Computed values

Within WC, LaZn2Al2 (P4/mmm, tetragonal) is found to have a minimum optical phonon frequency ω_min at the Γ point (imaginary modes negative) of 138.0 1/cm.
Within PET-OMAD-S (machine-learned potential), NbV2Zn3 (C2/m, monoclinic) is found to have a formation energy from the elements of -0.02 eV per atom.
Fr2Na6Te3Se (Fmm2, orthorhombic) was studied in MN15-L, where its orientationally averaged effective hole mass (harmonic average) equals 1.536 m₀.
Within DFT-LDA, LaPd4Pt (Cmmm) (remark: doubtful: it includes the strain energy of another functional's geometry) is found to have a formation energy from the elements of -0.58 eV per atom.
KIrS2 (R3m) (+3% uniaxial strain along [0001]) was studied in GW (G₀W₀@HSE06), where its calculated E_gap equals 2.45 eV.
GaAlAsSb (Pmm2, orthorhombic) ((001) biaxial strain, ε_∥ = -1.5%, ε_⊥ = 0) was studied in AM05, where its calculated smallest direct gap equals 0.471 eV.
SrAuZnGa (R3m) was studied in BEEF-vdW (remark: without LO-TO splitting), where its ω_max(Γ) equals 158 1/cm.
Ti3Pd3GeSi2 (P-62m, hexagonal) was studied in PET-OMat-S (machine-learned potential), where its Hill shear modulus equals 60.61 GPa, its Hill-averaged Young's modulus equals 160.8 GPa, its C11 equals 226.2 GPa, its C12 equals 112.0 GPa, its C13 equals 130.4 GPa and its C33 equals 196.2 GPa.